{"formula": "Co2Sn3Zr3", "sg": "P-62m", "xc": "PBEsol", "volume per atom [Å³ per atom]": 19}
{"formula": "S5SeTeZn7", "sg": "R3m", "case": "neutral interstitial S, supercell size: 42 atoms, reference: pure elements", "xc": "BEEF-vdW", "remark": "doubtful: it includes the strain energy of another functional's geometry", "formation enthalpy [eV]": 1.6}
{"formula": "HfRh2Al5", "sg": "I4/mmm", "case": "(100) surface, 6.1 Å film", "xc": "HSE06", "vacuum work function [eV]": 4.5}
{"formula": "As3In6P2Sb", "sg": "P2/m", "xc": "r²SCAN", "elastic Debye temperature θD [K]": 257.6}